Simulation summary

Q: What does r²SCAN+rVV10 give for hexafluoroacetylacetone (enol) adsorbed on hydroxylated rutile SnO2(110), with 4.7 terminal OH and 4.7 bridging OH per nm² (coverage 0.78 per nm², intact)?
A: The distortion energy of the surface on adsorption is 0.10 eV, the E_def(adsorbate) is 0.03 eV, the interaction energy of the deformed adsorbate and surface is -0.99 eV and the Ec^nl contribution to E_ads is -0.51 eV.